wurtzite GaN, antisite Ga on the N sublattice, charge +1, spin 3/2, about C3v symmetry, nucleus: Ga with 4 Ga at 2.33 to 2.34 Å, part of the defect and with the most spin
functional: DFT-HSE06
⁶⁹Ga quadrupole coupling constant: -0.72 MHz
atomic spin population (Voronoi partitioning): 1.085 electrons
local p-channel spin population (PAW-sphere projection): 0.749 electrons
N_d↑ − N_d↓ in the atom's PAW sphere: 0.008 electrons

monoclinic Ga2O3, O interstitial adjacent to a Si atom occupying a Ga lattice site, charge 0, spin 1/2, on the Ga site with 4 O at a mean 1.84 Å, about C1 symmetry, nucleus: Ga with 6 O at 1.92 to 2.09 Å, 3.38 Å from the atom with the most spin
functional: DFT-HSE06
remark: this charge is never the stable one
⁶⁹Ga quadrupole coupling constant: -12.9 MHz
asymmetry of the EFG tensor: 0.63
atomic spin population (Voronoi partitioning): -0.001 electrons
site-projected net spin of s character (PAW sphere): -0.001 electrons
local p-channel spin population (PAW-sphere projection): -0.001 electrons
N_d↑ − N_d↓ in the atom's PAW sphere: 0.001 electrons